We ran r²SCAN on LiLa2AuO2Se2 in P-4m2, no. 115 and found that its cell volume per atom is 19.4 Å^3/atom. We ran BEEF-vdW on W4SiC2P in P-6m2, no. 187 and found that its DOS near EF (about ±0.2 eV) is 0.565 states/eV per atom. When InTi2Mo in P4/mmm, no. 123 is calculated with GGA-PBEsol, the bulk modulus is 140 GPa. When W2ReS5Te in Cm, no. 8 is calculated with r2SCAN-L, the DOS near EF (about ±0.4 eV) is 0.332 states/eV per atom. When InAl4Sb3As2 in R3m is calculated with HISS+SOC, the computed band gap is 1.17 eV. We ran HSE on CuAt in F-43m, no. 216 (remark: without LO-TO splitting) and found that its highest phonon wavenumber at q = 0 (without LO–TO splitting) is 112 cm^-1. We ran LDA on Ir5Ru3 in P4/mmm, no. 123 (remark: doubtful: it includes the strain energy of another functional's geometry) and found that its ΔHf is -0.03 eV per atom. When Mg3VO4 in Cmmm, no. 65 is calculated with PET-OMat-S (machine-learned potential) (remark: not the ground state), the cell volume per atom is 10.0 Å^3/atom.